Compound & Space group & System & Method & Remark & Result \\
\hline
chalcopyrite ZnSnP2 & I-42d, no. 122 & palladium-for-zinc substitution, 1 out of 8 & PET-MAD-S 1.6 (machine-learned potential) & - & substitutional energy 1.03 eV \\
hexagonal Li6AsSb & P-6m2, no. 187 & - & PBEsol & without LO-TO splitting & ω_max(Γ) 463 cm⁻¹ \\
RhZnSn & F-43m & (110) surface, 4.3 Å film & PBEsol & - & WF 4.53 eV \\
triclinic CsGeTaS5 & P-1, no. 2 & - & HSE06 & - & heat of formation -0.98 eV per atom \\
tetragonal Ca2Cu4Si3P & P4mm, no. 99 & neutral silicon-on-phosphorus antisite, 40 atoms per supercell, pure elements as reference & PET-OMAD-S (machine-learned potential) & - & E_form 0.69 eV \\
cubic CaYRhPd & F-43m, no. 216 & neutral calcium monovacancy, 32 atoms per supercell, pure elements as reference & r2SCAN+D3(BJ) & - & E_form 2.88 eV \\
tetragonal V2SiO5 & I4_1/amd, no. 141 & zirconium-for-vanadium substitution, 1 out of 8 & HSE06 & doubtful: it includes the strain energy of another functional's geometry & substitutional energy -1.14 eV \\
orthorhombic Li7AuN2 & Cmmm, no. 65 & silicon-for-nitrogen substitution, 1 out of 12 & PBEsol & - & substitutional energy 1.66 eV \\
hexagonal V2FePt6 & P-62m, no. 189 & - & PBEsol & not the ground state & cell volume per atom 14.1 Å³/atom \\
gamma-TeO2 & P2_12_12_1, no. 19 & bromine-for-oxygen substitution (next to 1 Te), 1 out of 16 & PBEsol & - & total spin magnetic moment of the cell 0.999 μ_B; max. atomic spin moment m_s 0.337 μ_B \\
monoclinic HfTiS4 & P2_1, no. 4 & (100) slab, film thickness 17.4 Å & SevenNet-l3i5 (machine-learned potential) & - & specific surface energy 0.39 J/m^2 \\
trigonal HfNiCuIn & P-3m1, no. 164 & neutral copper-on-nickel antisite, calculated in a cell of 32 atoms & PBEsol & - & D(E) averaged from about 0.4 eV below to about 0.4 eV above E_F 0.509 states/eV per atom \\
Sc7P3 & P63mc & Nb substituting for Sc (site 1 of 3), 1 in 28 & HSE06 & - & D(E) averaged from about 0.4 eV below to about 0.4 eV above E_F 0.532 states/eV per atom \\
monoclinic TiIrAu & C2/m, no. 12 & silver-for-iridium substitution, 1 out of 12 & r2SCAN & - & substitutional energy 0.98 eV \\
monoclinic BaIrO3 & C2/m, no. 12 & copper-for-iridium substitution (site 2 of 4), 1 out of 6 & r2SCAN+rVV10 & - & D(E) averaged from about 0.4 eV below to about 0.4 eV above E_F 0.366 states/eV per atom; spin polarisation of the electronic states near the Fermi level -42.58 %; total spin magnetic moment of the cell 5.995 μ_B; max. atomic spin moment m_s 0.829 μ_B \\
Ca3Co4Ga2 & C2/m & (010) surface, 4.1 Å film & HSE06 & doubtful & WF 2.52 eV \\